crystal & symmetry & functional & remark & formation energy [eV atom⁻¹] \\
\hline
hexagonal CSbTi₂ & P6₃/mmc & HSE06 & - & -0.80 \\
cubic CuIrMgSc & F-43m & revTPSS & doubtful: it includes the strain energy of another functional's geometry & -0.42 \\
orthorhombic CuRu₂W & Pmmm & AM05 & - & 0.12 \\
orthorhombic InLiSSe & I2₁2₁2₁ & HSE06 & - & -1.04 \\